Computed values

Within DFT-LDA, parallel bilayer WSi₂N₄, AbBcBbA BcCaCcB → AbBcBbA CaAbAaC sliding (compressive normal stress of 2 GPa across the layers, letters run bottom to top, capital letters denote anions) (remark: the same calculation in r2SCAN+rVV10 missed its lab check) is found to have a shear domain-wall width w from the Frenkel-Kontorova (FK) model of 5.89 nm.